First-principles data

[WC] calcium pyrotantalate (space group C2/m, No. 12) (remark: doubtful: it includes the strain energy of another functional's geometry): E_form = -3.1 eV/atom
[r2SCAN meta-GGA] PbCl2-type cadmium(II) fluoride (remark: doubtful): hole effective mass mh* harmonically averaged over directions = 5.352 m_0
[rev-vdW-DF2] Zr3TiTa2Ge4 (space group Amm2, No. 38): density of states within about 0.2 eV of the Fermi energy = 0.459 states/eV per atom
[rev-vdW-DF2] LaH2Br (space group R-3m), +2.25% shear strain between [11-20] and [0001]: hole effective mass mh* harmonically averaged over directions = 0.603 m_0, E_strain = 0.280 meV atom⁻¹, stress in shear = 0.213 GPa
[GGA-PBEsol] Ba2ZnAsBi (space group Cmc21, No. 36): density of states within about 0.2 eV of the Fermi energy = 0.265 states/eV per atom
[HSE06+D3(BJ)] C5H8N4O4 (space group Cc, No. 9), under 4 GPa: calculated smallest direct gap = 4.680 eV, hole effective mass mh* harmonically averaged over directions = 2.441 m_0
[HSE06 hybrid DFT] LiGeBiS3 (space group P3m1, No. 156): calculated smallest direct gap = 1.643 eV, Hill-averaged shear modulus GH = 13.91 GPa, Young's modulus (Voigt–Reuss–Hill average) = 37.80 GPa, C11 = 95.72 GPa, C12 = 36.15 GPa, C13 = 23.21 GPa
[mBJ] BaSiSb2O8 (space group C2/m, No. 12), constrained to the BaSiP2O8 lattice: calculated smallest direct gap = 3.502 eV